Simulation summary

Compound & System & Functional & Remark & Quadrupole coupling C_Q of ¹⁷O [MHz] & Field-gradient asymmetry η \\
\hline
a-InGaZnO₄ (low density, 4.75 g/cc) & O atom (bonded to 1 In, 1 Ga and 1 Zn at 1.85 to 2.12 Å), defect-free quenched configuration #4 & DFT (r2SCAN) & such values missed their lab check; a learned potential made the glass & 5.86 & 0.54 \\